Simulation summary

## monoclinic Hf2Sn6PS15 in No. 8, near configuration
hybrid DFT (HSE06) results
computed maximum gap around the Fermi energy: 1.067 eV
computed energy gap between occupied and unoccupied states: 1.067 eV

## orthorhombic IrPtSi2 in No. 31, point defect Ru_{Ir}, 25% Ru doping
AM05 results
remark: doubtful: the average over energy may be far from the value at the Fermi level itself, and can even change the other way
N(E) within ~0.4 eV of EF: 0.187 states/eV per atom

## hexagonal Hf4AlN3 in No. 194, point defect Hf_{Al}^×, 48-site supercell
DFT (PBE) results
average outward displacement of the defect's nearest neighbors: 0.038 Å
maximum displacement of a host atom from its unrelaxed position: 0.084 Å

## Zn4S3Se in P3m1
DFT (PBEsol) results
average volume per atom: 20.0 Å³ per atom